scheelite-type MoCaO₄ by G0W0 from r²SCAN (with r²SCAN's spin-orbit coupling added) -> calculated smallest direct gap from G0W0 with spin-orbit coupling 5.67 eV, lowest direct bandgap relative to the fundamental bandgap (one-shot GW with spin-orbit interaction) 0.00 eV
rhombohedral Zr₈Cu₃N₁₂ (space group R3̄m, rhombohedral) by r2SCAN -> shear modulus 39 GPa, elastic modulus 110 GPa
MnP-type PdSi by r2SCAN -> ΔE_f -0.51 eV per atom [measured: formation enthalpy = -57.7 kJ/mol (298 K)]
Hf7O13(CO3) (space group P21) by r2SCAN -> density 9.19 g cm⁻³, formation energy with respect to competing phases 43 meV/atom, energy of cohesion 7.52 eV per atom
Rb2LaThO3N (space group Pbcm) by HSE06 -> calculated band-gap energy 2.90 eV
half-Heusler CoTiSb, slab: large by r2SCAN (remark: −0.90 eV on another face) -> r2SCAN-calculated hydrogen adsorption energy ΔE_H -1.14 eV
trigonal Nb₈CuSi₂S₁₆F₆ (space group P3m1, trigonal) by vdW-DF3-opt2 -> ΔE_f -1.56 eV per atom
tetragonal Al₂Ga₂CdSiSb₆ (space group I4̄2d, tetragonal) by r²SCAN+rVV10 -> hydrogenic donor binding energy 4.5 meV, hydrogenic donor radius 111.5 Å, ε_static (point-charge screening) 14.5
tetragonal Ti₂HfBa₃N₆ (space group P4/nmm, tetragonal) by r2SCAN -> bulk modulus 110 GPa
monoclinic LiKSi₁₀O₂₁ (space group P2/c, monoclinic) by r2SCAN -> magnetic moment 0.00 Bohr magnetons per atom
rhombohedral InHg₆As₃Se₁₂ (space group R3m, rhombohedral) by r²SCAN+rVV10 -> density 5.96 g cm⁻³, energy of cohesion 2.39 eV per atom
Y2WO6 (space group P2/c), (013) surface by r2SCAN -> specific surface energy 0.95 J/m2
orthorhombic B₃AsO₆ (space group P2₁2₁2₁, orthorhombic) by r2SCAN (remark: with most of the surface rearranged) -> equilibrium morphology flatness 1.28, Wulff shape elongation 1.13
orthorhombic Zr₃O₃N₂ (space group Cmc2₁, orthorhombic) by r2SCAN -> mean atomic volume 14.2 Å³/atom
Th2CoGe2 (space group C2/m), (20-1) surface by r2SCAN -> electron work function 3.00 eV
triclinic Nb₄Li₃O₁₂ (space group P1, triclinic) by r²SCAN+rVV10 -> density 4.57 g cm⁻³, formation energy with respect to competing phases 91 meV/atom, energy of cohesion 6.17 eV per atom